First-principles data

DFT-HSE06 run on fergusonite lutetium niobate, Re dopant on a Lu site (ReLu), 1 in 4 (remark: doubtful: two programs disagree under PBEsol) finished: largest spin moment on one atom = 1.220 μB
MS-PBEl run on Tl2InTiCl6 (space group R-3), Pt dopant on a Ti site (PtTi), 1 in 4 finished: largest spin moment on one atom = 0.886 μB
SOGGA run on barium holmium tantalate (Ba2HoTaO6) (space group I4/m) finished: largest spin moment on one atom = 3.831 μB
HISS run on Tl2MnSiSe4 (space group I-42m), (100) slab, 11.9 Å film (remark: not the ground state) finished: largest spin moment on one atom = 4.615 μB
DFT-HSE06 run on NaNiO6I (space group P312), (11-20) slab, 7.4 Å film finished: largest spin moment on one atom = 0.831 μB
HISS run on SrFeO6I (space group P312) (remark: not the ground state) finished: largest spin moment on one atom = 4.240 μB
DFT-HSE06 run on calcium nitride (Ca3N2) (space group C2/m), C dopant on a N site (CN) (site 2 of 3), 1 in 12 (remark: doubtful: two programs disagree under PBEsol) finished: largest spin moment on one atom = 0.657 μB
TASK run on Be6Mn8Si6O24SeS (space group P23) (remark: not the ground state) finished: largest spin moment on one atom = 4.617 μB
r2SCAN+rVV10 run on hexagonal delafossite ScCuO2, vanadium dopant on a Sc site, 1 in 8 (remark: doubtful: the run may have ended in a false, metastable or unconverged electronic or spin state) finished: largest spin moment on one atom = 1.688 μB
mBEEF run on RbIrPoO6 (space group P312) finished: largest spin moment on one atom = 1.079 μB
DFT-PBEsol run on CoNi4O8 (space group C2/m) (remark: doubtful) finished: largest spin moment on one atom = 1.162 μB
DFT-HSE06 run on ScCo (space group Pm-3m) finished: largest spin moment on one atom = 1.259 μB
DFT-r2SCAN run on Rb2LiLuCl6 (space group Fm-3m), Se substituting for Cl, 8.33% Se (remark: doubtful) finished: largest spin moment on one atom = 0.597 μB
PBEsol+U run on CuFeCl3Br (space group P1) finished: largest spin moment on one atom = 4.082 μB
DFT-PBEsol run on TiTaNb2Co8 (space group P-4m2) (remark: doubtful) finished: largest spin moment on one atom = 0.285 μB
DFT-HSE06 run on PtFeO2 (space group R-3m), (11-20) surface, 5.6 Å film finished: largest spin moment on one atom = 4.087 μB